DFT results

monoclinic hafnium niobium tin sulfide HfNbSn$_2$S$_8$ (Cm, no. 8), +0.5% biaxial strain in the (100) plane; PBE+D3(BJ); cell parameter a 23.54 Å; unit-cell parameter b 3.590 Å; unit-cell parameter c 6.442 Å; volumetric mass density 4.845 g/cm^3; nearest-neighbor distance averaged over all atoms 2.512 Å; smallest first-neighbour distance of hafnium 2.531 Å
tetragonal potassium lithium telluride KLiTe (P4/nmm, no. 129), -2% biaxial strain in the (001) plane; SevenNet-l3i5 (machine-learned potential) (remark: without LO-TO splitting); maximum zone-center phonon frequency (no LO-TO splitting) 291 cm^-1